DFT results

crystal & case & method & remark & Ir 4f7/2 BE (vs. E_F, one-point calibration to experiment) [eV] & ΔE_B(Ir 4f7/2) relative to the substrate line [eV] \\
\hline
pristine iridium (111) substrate & surface Ir atom (bonded to 9 Ir, and to C of the adsorbate; 0.2 Å above the adsorbate-free surface's top heavy atom; one of 3 alike) beside intact adsorbed Co(CO)3(NO), θ = 0.98 nm⁻² & PBEsol ΔSCF on r2SCAN+rVV10 geometries & its lab check passed, but had no case like this; at best metastable, as a reacted form is lower & 60.84 & 0.03 \\